DFT results

We ran HSE06@PBE on monoclinic InAl3N4 in Cm (-0.5% uniaxial strain along [001]) and found that its calculated E_g is 3.5 eV.
When η-AuSn4 in Ccce (+1.6% biaxial strain in the (010) plane, other dimensions held) is calculated with PBE (remark: doubtful), the strain energy per atom is 3.942 meV/atom.
We ran PBEsol on monoclinic ScCu2GaO4 in C2/m and found that its electron band mass is 0.48 m0.
When hexagonal La5Sb3 in P6_3/mcm is calculated with PBE, the crystal density is 6.663 g cm⁻³, the nearest-neighbor distance averaged over all atoms is 3.261 Å, the lattice parameter a is 9.563 Å, the c-axis lattice parameter is 6.669 Å and the ⟨d⟩ from the Sb site to its 11 NNs is 3.517 Å. Experimentally, La5Sb3 (P63/mcm) has a = 9.42, c = 6.62 Å (D8_8).